Simulation summary

Q: What does r2SCAN+rVV10 give for the reaction Ca-O + H2 → Ca-H + H-O of one molecule with one Ca-O bond in CaMgSi2O6 in the amorphous state (at one 2.36 Å bond picked as typical, with the attacked Ca bonded to 6 O, and the leaving O to 1 Si, 1 Mg and 1 Ca at angles of 104° and 129° to the bond, with the molecule beside it, before it reacts) (remark: a learned potential made the glass)?
A: The separation between the Ca under attack and the departing O is 2.36 Å, the internuclear distance r between the target calcium and the molecule's hydrogen atom that attacks it is 2.67 Å, the distance d(H–H) between the molecule's attacking atom and the atom being transferred is 0.75 Å and the internuclear distance r from the migrating H to the leaving-group O is 3.70 Å.